DFT results

| Compound | Symmetry | System | Functional | Remark | Formation energy E_f [eV] |
|---|---|---|---|---|---|
| InGaAl2Se6 | R3 | neutral Se vacancy (site 1 of 2), 30-atom cell, from the pure elements | rev-vdW-DF2 | doubtful: it includes the strain energy of another functional's geometry | 1.7 |